Task: estimate the PET-OMat-S (machine-learned potential) result for AuAgCo2In2 (space group P3m1).
Answer: formation energy from the elements 0.2 eV/atom